Calculated properties

PBEsol run on PbZrO₃ in #38 finished: energy relative to the Pbam structure = 10.54 meV/atom
r2SCAN+rVV10 run on Ta₂O₅ in #65 (remark: doubtful: it includes the strain energy of another functional's geometry) finished: energy relative to the Pbam structure = -129.4 meV/atom
CHGNet 0.3.0 (machine-learned potential) run on Sr₂Mn₂O₅ in #123, started as P4/mmm (remark: not the ground state) finished: energy relative to the Pbam structure = 50.26 meV/atom
r2SCAN run on Zn₂SiO₄-II finished: energy relative to the Pbam structure = -158.6 meV/atom